PBE predicts that CdZnS2 [P3m1] (remark: doubtful: it includes the strain energy of another functional's geometry) has a formation energy per atom of -0.7 eV per atom.
MACE-MPA-0 (machine-learned potential) gives ZrNb3O8 [Pmm2] (remark: without LO-TO splitting) a highest Γ-point phonon frequency of 697 cm-1.
WC gives AlBN2 [R3m] (under biaxial strain of +1% in the (0001) plane) an effective mass of electrons of 0.41 m₀.
rev-vdW-DF2 predicts that ScBN2 [P-62m] has a calculated density of 3.243 g cm⁻³, a nearest-neighbor distance averaged over all atoms of 1.633 Å, a lattice constant a of 5.255 Å, a unit cell dimension c of 5.381 Å and an average distance from the Sc site to its 3 nearest neighbors of 2.041 Å.
PBE predicts that SnSiO4 [P2] has a calculated density of 3.679 g cm⁻³, a nearest-neighbor distance averaged over all atoms of 1.724 Å, a lattice constant a of 5.853 Å, a b lattice parameter of 5.144 Å, a unit cell dimension c of 9.484 Å and a β angle of the conventional unit cell of 91.58 deg.
PET-OMAD-S (machine-learned potential) gives MoSiC2 [Amm2] (Pm configuration, 67% heteroatomic pairs) a volume per atom of 11 Å^3/atom.
PET-OMAD-S (machine-learned potential) gives Ta3NbC4 [C2/m] a Voigt–Reuss–Hill shear modulus of 152.1 GPa, a Young's modulus (Voigt–Reuss–Hill average) of 390.3 GPa, a Voigt-Reuss-Hill Poisson ratio ν_VRH of 0.283, a longitudinal wave velocity of the polycrystalline aggregate of 6.230 km s⁻¹, a S-wave velocity of the polycrystalline material of 3.428 km s⁻¹ and a θD from elastic constants of 512.0 K.
LDA gives half-Heusler HfPdSn a directional harmonic mean hole mass ⟨1/mh*⟩⁻¹ of 0.499 m₀.